Simulation summary

## Sr8Ru3N8 (No. 12)
DFT-r2SCAN results
average QTAIM charge of Sr: 1.43 e
average QTAIM charge of Ru: 0.26 e
average QTAIM charge of N: -1.53 e

## CaY4Si3O13 (No. 173)
DFT-r2SCAN results
hole effective mass along the c axis: 1.1 mₑ

## Gd4Zr3O12 (P-1)
r2SCAN shifted to the HSE06 gap results
refractive index for 589 nm light polarised at an angle of 51° to the b-axis: 2.04
589 nm refractive index along an indicatrix axis inclined at 40° to a: 2.07
refractive index for 589 nm light polarised at an angle of 40° to the b-axis: 2.08

## Ni5RuZn6 (Cmmm)
DFT-r2SCAN results
occupation n_3d per Ni atom: 9.1
centroid of the occupied Ni 3d PDOS (E_F = 0): -1.73 eV
occupation n_4d per Ru atom: 8.0
centroid of the occupied Ru 4d PDOS (E_F = 0): -2.07 eV
occupation n_3d per Zn atom: 10
centroid of the occupied Zn 3d PDOS (E_F = 0): -7.31 eV

## BiGaO2S (No. 99)
r2SCAN shifted to the HSE06 gap results
refractive index perpendicular to the c axis at 589 nm: 2.65
refractive index n_c at 589 nm: 2.48

## ZnPtF6 (No. 163)
DFT-r2SCAN results
energy separation between the two highest valence bands: 0.00 eV

## LiSr2CeTe4 (No. 10)
r2SCAN+rVV10 results
theoretical bandgap: 0.8 eV

## Sr2GdBiO6 (P21/c)
DFT-r2SCAN results
electron effective mass for density of states calculations: 0.64 mₑ
effective conduction band density of states (300 K): 1.3e+19 cm^-3
CB1–CB2 separation within the CBM spin channel: 0.05 eV
effective mass of a hole (m*_h): 1.8 mₑ
m_h* (DOS): 3.3 mₑ
N_V (300 K): 1.5e+20 cm^-3